First-principles data

DFT (PBE) gives orthorhombic Mg2ZrO4 (space group Imma) (+2% uniaxial strain along [010]) a calculated band gap of 3.95 eV.
In the lab, unstrained KF (rocksalt, Fm-3m) shows a band gap of 10.7 eV. DFT (PBE) predicts that rock salt potassium fluoride (+2.4% biaxial strain in the (001) plane, other dimensions held) has a calculated band gap of 5.99 eV.
DFT (PBEsol) gives YScTa2O8 (space group P2) (+0.8% biaxial strain in the (001) plane) a calculated band gap of 4.12 eV.
r2SCAN meta-GGA gives orthorhombic Al4PAs3 (space group Pmm2) a volume of 22.2 Å³/atom.
DFT (PBE) gives orthorhombic HfSnO4 (space group Pmn21) a volume of 12.7 Å³/atom.
HSE06@PBE gives trigonal In3Ga2BN6 (space group P3m1) (at 2.5 GPa) a calculated smallest direct gap of 1.188 eV.
MACE-MPA-0 (machine-learned potential) predicts that orthorhombic CuZnSn4O10 (space group Amm2) (remark: without LO-TO splitting) has a top optical phonon of 667 cm-1.
DFT (PBE) gives Cs2AuScCl6 (space group Pmn21) (at 4 GPa) a volume of 26.7 Å³/atom.
In the lab, unstrained GaP (cubic, F-43m) shows a band gap of 2.26 eV (300 K). DFT (PBE) gives cubic gallium monophosphide (GaP) (space group F-43m) (on the lattice of GaAs) a calculated band gap of 0.91 eV.
DFT (PBEsol) gives monoclinic TaMo3CN (space group Cm) a density of states within about 0.2 eV of the Fermi level of 0.551 states/eV per atom.
MACE-MPA-0+D3(BJ) (machine-learned potential) predicts that tetragonal scandium orthotantalate (ScTaO4) (space group I-4m2) has a bulk modulus of 172 GPa.
DFT (PBE) gives D019 MoCo3 (space group P63/mmc) a net moment of 0.23 μB/atom.
DFT (PBEsol) predicts that a freestanding sheet of W3MoS8 (+1% uniaxial strain in its plane, at right angles to a shortest lattice vector) has an electron affinity of 4.01 eV.
AM05 predicts that monoclinic In5P4As (space group Cm) has an energy of formation of -0.22 eV/atom.
DFT (PBE) predicts that C54 TiSi2 (space group Fddd) has a density of states within about 0.2 eV of the Fermi level of 0.366 states/eV per atom.
DFT (PBEsol) gives trigonal HgZnS2 (space group P3m1) (P3m1 order with 25% unlike pairs) a volume of 22.2 Å³/atom.
DFT (PBE) predicts that rhombohedral bismuth scandium oxide (BiScO3) (space group R3c) (at 3 GPa) has a lattice constant a of 5.743 Å, a lattice constant c of 14.38 Å, a density of 7.322 g/cm³, a mean distance to the nearest neighbour of 2.118 Å and a mean distance from the Sc site to its 6 nearest neighbours of 2.128 Å.
DFT (PBEsol) predicts that Li3Al2 (space group R-3m) (+3% biaxial strain in the (0001) plane, other dimensions held) has a mean distance to the nearest neighbour of 2.767 Å and a longest distance from Li to its first shell of neighbours of 3.286 Å.
r2SCAN meta-GGA gives La2TaNbO8 (space group P2) a mean distance from the La site to its 8 nearest neighbours of 2.509 Å.
vdW-DF-C09 gives monoclinic chromous iodide (CrI2) (space group P21) a net moment of 0.00 μB/atom.
DFT (PBE) gives tetragonal Ba2SbI (space group P4/mmm) (+1.6% biaxial strain in the (001) plane) a lattice constant a of 5.155 Å, a lattice constant c of 6.998 Å, a density of 4.673 g/cm³, a mean distance to the nearest neighbour of 3.499 Å, a shortest distance from Ba to its first shell of neighbours of 3.499 Å and a longest distance from Ba to its first shell of neighbours of 3.645 Å.
GW (G0W0@PBE) gives orthorhombic Hf2ZrSiO8 (space group Pmm2) (on the lattice of Hf2ZrTiO8) a calculated band gap of 2.60 eV.
DFT (PBE) predicts that Pb2AsPS6 (space group C2/m) has a density of 5.462 g/cm³, a mean distance to the nearest neighbour of 2.468 Å, a lattice constant a of 11.36 Å, a lattice constant b of 6.703 Å, a lattice constant c of 6.824 Å and a β of the conventional cell of 123.5 °.
MACE-MPA-0 (machine-learned potential) gives monoclinic Sc2In3AlN6 (space group Cm) an energy of formation of -0.65 eV/atom.